DFT results

Calculations on a Mo-for-Si substitution in 3C-silicon carbide (net spin 1 μB at charge +1 and 2 μB at charge 0) with r2SCAN (remark: such values missed their lab check) yield a Franck–Condon shift dFC in charge state +1, from the geometry of charge state 0 of 0.30 eV, a S (q = +1, from the q = 0 geometry) of 3.5, an effective vibrational energy ħΩ of the charge +1 state along the +1/0 configuration coordinate of 77 meV, a Franck–Condon shift dFC in charge state 0, from the geometry of charge state +1 of 0.30 eV, a S (q = 0, from the q = +1 geometry) of 3.5 and an effective vibrational energy ħΩ of the charge 0 state along the +1/0 configuration coordinate of 76 meV.
With HISS, we obtain for the complex formed by a substitutional B impurity and interstitial Fe in diamond cubic silicon (net spin 4 μB at charge +1 and 3 μB at charge 0) (remark: such values missed their lab check) a Franck–Condon shift dFC in charge state +1, from the geometry of charge state 0 of 0.10 eV, a S (q = +1, from the q = 0 geometry) of 4.1, an effective vibrational energy ħΩ of the charge +1 state along the +1/0 configuration coordinate of 26 meV, a Franck–Condon shift dFC in charge state 0, from the geometry of charge state +1 of 0.11 eV, a S (q = 0, from the q = +1 geometry) of 4.2 and an effective vibrational energy ħΩ of the charge 0 state along the +1/0 configuration coordinate of 27 meV.